Computed values

CsPbCl2Br perovskite in P4/mmm; PBEsol; electron band mass: 0.20 m0
rhombohedral ordered InTe0.5Se0.5 in R3m; r²SCAN+D3(BJ); electron band mass: 0.08 m0